Sr5PtIn2 intermetallic in Pbam by r2SCAN → electric field gradient Vzz at In 10.7 ×10²¹ V/m², In-site field-gradient asymmetry parameter 0.18, In quadrupolar coupling constant CQ (absolute value) 199 MHz, highest In NQR frequency 33.1 MHz
FeNi6Pt12 in R-3 by r2SCAN → electric field gradient Vzz at Fe 0.17 ×10²¹ V/m², Fe-site field-gradient asymmetry parameter 0.00, electric field gradient Vzz at Ni -2.98 ×10²¹ V/m², Ni-site field-gradient asymmetry parameter 0.82, Ni quadrupolar coupling constant CQ (absolute value) 11.7 MHz, highest Ni NQR frequency 6.45 MHz
Y3Ni2IrIn3 intermetallic in P-62m by r2SCAN → electric field gradient Vzz at Y -1.62 ×10²¹ V/m², Y-site field-gradient asymmetry parameter 0.23, electric field gradient Vzz at Ni 5.47 ×10²¹ V/m², Ni-site field-gradient asymmetry parameter 0.00, Ni quadrupolar coupling constant CQ (absolute value) 21.4 MHz, highest Ni NQR frequency 10.7 MHz
Ba4PdIn3 intermetallic in Pmm2 by r2SCAN → electric field gradient Vzz at Pd -7.67 ×10²¹ V/m², Pd-site field-gradient asymmetry parameter 0.16, Pd quadrupolar coupling constant CQ (absolute value) 122 MHz, highest Pd NQR frequency 36.5 MHz
tantalum nickel carbide (Ta3NiC) in Cmcm by r2SCAN → electric field gradient Vzz at Ni -6.43 ×10²¹ V/m², Ni-site field-gradient asymmetry parameter 0.40, Ni quadrupolar coupling constant CQ (absolute value) 25.2 MHz, highest Ni NQR frequency 12.9 MHz, electric field gradient Vzz at C 0.16 ×10²¹ V/m², C-site field-gradient asymmetry parameter 0.88
bismuth copper palladium selenide (BiCuPdSe3) in P212121 by r2SCAN → electric field gradient Vzz at Bi -28.8 ×10²¹ V/m², Bi-site field-gradient asymmetry parameter 0.65, Bi quadrupolar coupling constant CQ (absolute value) 294 MHz, highest Bi NQR frequency 47.2 MHz, electric field gradient Vzz at Cu 2.46 ×10²¹ V/m², Cu-site field-gradient asymmetry parameter 0.39
Cs5Sb2I2 in Cmce by r2SCAN+rVV10 → electric field gradient Vzz at Sb -31.3 ×10²¹ V/m², Sb-site field-gradient asymmetry parameter 0.77, Sb quadrupolar coupling constant CQ (absolute value) 411 MHz, highest Sb NQR frequency 113 MHz, electric field gradient Vzz at I 2.14 ×10²¹ V/m², I-site field-gradient asymmetry parameter 0.16
Ti2In5 intermetallic in P4/mbm by r2SCAN → electric field gradient Vzz at Ti 2.09 ×10²¹ V/m², Ti-site field-gradient asymmetry parameter 0.79, Ti quadrupolar coupling constant CQ (absolute value) 12.5 MHz, highest Ti NQR frequency 2.50 MHz